Calculated properties

a-GaZnO (Ga:Zn = 1:5), Zn atom (neighbours O at 1.92, 1.98, 2.03 and 2.05 Å; nearest metal Zn at 2.85 Å; 4.3 Å from the defect) at an O vacancy (charge +1; the missing O was bonded to 2 Ga and 1 Zn; nearest metals Ga at 1.6 Å, Zn at 2.0 Å, Ga at 2.9 Å, Zn at 3.0 Å and Ga at 3.4 Å) by HSE06 on r2SCAN geometries (remark: not checked against measurements; a learned potential made the glass; the isotropic part lacks core polarization; this form is never the stable one in HSE06) -> ⁶⁷Zn isotropic hyperfine parameter A_iso 9.4 MHz, smallest-magnitude principal value of the ⁶⁷Zn hyperfine tensor 8.9 MHz, principal value of A(⁶⁷Zn) with the second-largest magnitude 9.0 MHz, zinc-67 principal hyperfine parameter A of largest magnitude 10.4 MHz